TiV5W2 in I4/mmm was studied in MACE-MPA-0 (machine-learned potential) (remark: without LO-TO splitting), where its highest-frequency Γ mode without LO–TO splitting equals 274 cm-1.

TaRuFeTl in No. 216 was studied in N12 (remark: without LO-TO splitting), where its highest-frequency Γ mode without LO–TO splitting equals 222 cm-1.

Within GGA-PBEsol, TaPt2Ni in I-4m2 (remark: without LO-TO splitting) is found to have a highest-frequency Γ mode without LO–TO splitting of 203 cm-1.

Within SevenNet-l3i5 (machine-learned potential), ScTi2FeO6 in R3 (remark: without LO-TO splitting) is found to have a highest-frequency Γ mode without LO–TO splitting of 513 cm-1.

CuAgSb2O4 in No. 1 was studied in MACE-MPA-0 (machine-learned potential) (remark: without LO-TO splitting), where its highest-frequency Γ mode without LO–TO splitting equals 549 cm-1.

Within rVV10, C12H12S4 in No. 14 (under 2 GPa pressure) (remark: without LO-TO splitting) is found to have a highest-frequency Γ mode without LO–TO splitting of 3041 cm-1.

Within rVV10, TaCoTe5 in No. 63 (remark: without LO-TO splitting) is found to have a highest-frequency Γ mode without LO–TO splitting of 226 cm-1.

Within GGA-PBEsol, Sr2Au4AgSn3 in No. 115 (remark: without LO-TO splitting) is found to have a highest-frequency Γ mode without LO–TO splitting of 180 cm-1.

RhCu3Al3 in R3m was studied in PET-OMat-S (machine-learned potential) (remark: without LO-TO splitting), where its highest-frequency Γ mode without LO–TO splitting equals 325 cm-1.

Within MACE-MPA-0 (machine-learned potential), AlGaSb2O8 in Cm (remark: without LO-TO splitting) is found to have a highest-frequency Γ mode without LO–TO splitting of 895 cm-1.

Within PET-OMAD-S (machine-learned potential), CaCu2Se2 in No. 164 (remark: without LO-TO splitting) is found to have a highest-frequency Γ mode without LO–TO splitting of 217 cm-1.

Within GGA-PBEsol, zinc metasilicate (ZnSiO3) in No. 72 (+2% [001] uniaxial strain) (remark: without LO-TO splitting) is found to have a highest-frequency Γ mode without LO–TO splitting of 1067 cm-1.

Within PET-OMat-S (machine-learned potential), CoFe3Ni4 in No. 123 (remark: without LO-TO splitting) is found to have a highest-frequency Γ mode without LO–TO splitting of 281 cm-1.

Within MACE-MPA-0 (machine-learned potential), TaTiV2Pd12 in No. 139 (remark: without LO-TO splitting) is found to have a highest-frequency Γ mode without LO–TO splitting of 234 cm-1.

Within r2SCAN+D3(BJ), C18H18Br2N2O2 in No. 2 (under 1 GPa pressure) (remark: without LO-TO splitting) is found to have a highest-frequency Γ mode without LO–TO splitting of 3423 cm-1.

Fe5PtNi6 in No. 71 was studied in SevenNet-l3i5 (machine-learned potential) (remark: without LO-TO splitting), where its highest-frequency Γ mode without LO–TO splitting equals 268 cm-1.

C36H22Br3N10 in No. 2 was studied in rVV10 (remark: doubtful; without LO-TO splitting), where its highest-frequency Γ mode without LO–TO splitting equals 3125 cm-1.

CaCdSn in No. 194 was studied in GGA-PBEsol (remark: without LO-TO splitting), where its highest-frequency Γ mode without LO–TO splitting equals 205 cm-1.

Hf2NbGa2 in No. 127 was studied in HSE (remark: without LO-TO splitting), where its highest-frequency Γ mode without LO–TO splitting equals 270 cm-1.

La2Ni4GaAl3 in No. 115 was studied in r²SCAN (remark: without LO-TO splitting), where its highest-frequency Γ mode without LO–TO splitting equals 324 cm-1.

cadmium metaborate (CdB2O4) in No. 66 was studied in GGA-PBEsol (remark: without LO-TO splitting), where its highest-frequency Γ mode without LO–TO splitting equals 1221 cm-1.

C10F4N4S4 in P21/c (on the lattice of C10H4N4S4) was studied in r2SCAN+D3(BJ) (remark: without LO-TO splitting), where its highest-frequency Γ mode without LO–TO splitting equals 1614 cm-1.

TaWCu2Rh2 in Imm2 was studied in GGA-PBEsol (remark: without LO-TO splitting), where its highest-frequency Γ mode without LO–TO splitting equals 399 cm-1.

Within HSE, InAsS4 in No. 82 (remark: without LO-TO splitting) is found to have a highest-frequency Γ mode without LO–TO splitting of 424 cm-1.

HfZr2TiO8 in No. 21 (under biaxial strain of +1.5% in the (010) plane) was studied in GGA-PBEsol (remark: without LO-TO splitting), where its highest-frequency Γ mode without LO–TO splitting equals 787 cm-1.

Li2TlCl5 in No. 107 was studied in PET-OMAD-S (machine-learned potential) (remark: without LO-TO splitting), where its highest-frequency Γ mode without LO–TO splitting equals 320 cm-1.

CuInSi2O6 in R3 was studied in MACE-MPA-0 (machine-learned potential) (remark: without LO-TO splitting), where its highest-frequency Γ mode without LO–TO splitting equals 725 cm-1.

Within SevenNet-l3i5 (machine-learned potential), CoFe3PdNi3 in No. 44 (remark: without LO-TO splitting) is found to have a highest-frequency Γ mode without LO–TO splitting of 267 cm-1.

Pt6Cu3AlIn2 in C2/m was studied in GGA-PBEsol (remark: without LO-TO splitting), where its highest-frequency Γ mode without LO–TO splitting equals 297 cm-1.

Within GGA-PBEsol, Ti3AuIn2 in No. 123 (remark: without LO-TO splitting) is found to have a highest-frequency Γ mode without LO–TO splitting of 242 cm-1.

Within HSE, BaIn6Pb2 in No. 123 (remark: without LO-TO splitting) is found to have a highest-frequency Γ mode without LO–TO splitting of 109 cm-1.

Within GGA-PBEsol, Na2InGaSe4 in No. 82 (remark: without LO-TO splitting) is found to have a highest-frequency Γ mode without LO–TO splitting of 249 cm-1.